Calculated properties

compound & space group & system & functional & result \\
\hline
Ba$_{3}$Sr$_{2}$Nb$_{4}$O$_{15}$ & P3m1 & - & HSE06 & formation energy per atom -3.07 eV atom⁻¹ \\
(1 0 1) Rb$_{2}$TeCl$_{2}$Br$_{4}$ surface & I4/m & 6.1 Å thick film & r²SCAN & average nearest-neighbour interatomic distance 2.813 Å; z$_{max}$ − z$_{min}$ of the slab's atomic positions 3.327 Å; minimum interatomic distance 2.561 Å \\